Relaxed structures from a DFT study of the reaction CH3CH2I* → C2H5* + I* on Rh(111) precovered with 3.0 PF3 per nm²

They can include metastable forms and reference structures, such as a clean host or a free molecule. Learned potentials proposed many of the starting structures, and made any amorphous part.

A slab (F9P3Rh64), relaxed in rev-vdW-DF2 with the first 32 atoms held:
76
Lattice="10.7803 0 0 -5.3901 9.336 0 0 0 25" pbc="T T F"
Rh 0 1.556 6
Rh 2.695 1.556 6
Rh 5.39 1.556 6
Rh 8.085 1.556 6
Rh -1.347 3.89 6
Rh 1.347 3.89 6
Rh 4.043 3.89 6
Rh 6.738 3.89 6
Rh -2.695 6.224 6
Rh 0 6.224 6
Rh 2.695 6.224 6
Rh 5.39 6.224 6
Rh -4.043 8.558 6
Rh -1.348 8.558 6
Rh 1.348 8.558 6
Rh 4.043 8.558 6
Rh 1.347 0.778 8.2
Rh 4.043 0.778 8.2
Rh 6.738 0.778 8.2
Rh 9.433 0.778 8.2
Rh 0 3.112 8.2
Rh 2.695 3.112 8.2
Rh 5.39 3.112 8.2
Rh 8.085 3.112 8.2
Rh -1.347 5.446 8.2
Rh 1.347 5.446 8.2
Rh 4.043 5.446 8.2
Rh 6.738 5.446 8.2
Rh -2.695 7.78 8.2
Rh 0 7.78 8.2
Rh 2.695 7.78 8.2
Rh 5.39 7.78 8.2
Rh 2.68 0.004 10.365
Rh -1.35 2.34 10.363
Rh 1.338 2.344 10.379
Rh 4.032 2.34 10.358
Rh 6.74 2.338 10.362
Rh -2.692 4.68 10.375
Rh -0.001 4.668 10.377
Rh 2.682 4.674 10.377
Rh 5.379 4.678 10.364
Rh -4.043 7.002 10.377
Rh -1.357 6.992 10.377
Rh 1.34 7.002 10.362
Rh 4.041 7.01 10.381
Rh -0.004 9.333 10.363
Rh 2.698 9.333 10.376
Rh 5.382 9.333 10.381
Rh 2.7 1.549 12.527
Rh -0.012 1.563 12.521
Rh 5.38 1.564 12.525
Rh 8.062 1.578 12.525
Rh -1.364 3.879 12.527
Rh 4.052 3.889 12.524
Rh 6.72 3.883 12.52
Rh -0.002 6.245 12.527
Rh 2.68 6.23 12.521
Rh 5.371 6.213 12.527
Rh -4.04 8.579 12.529
Rh -1.349 8.579 12.52
Rh 1.317 8.567 12.527
Rh 1.344 3.892 12.711
Rh -2.707 6.23 12.707
Rh 4.028 8.566 12.705
P 1.375 3.909 14.849
P -2.722 6.191 14.844
P 3.994 8.6 14.843
F 8.4 0.24 15.596
F 0.476 2.888 15.646
F 2.729 3.643 15.611
F -2.109 4.951 15.604
F 0.952 5.217 15.624
F 6.685 6.246 15.619
F -1.978 7.324 15.648
F 3.633 7.284 15.633
F 5.306 8.974 15.633
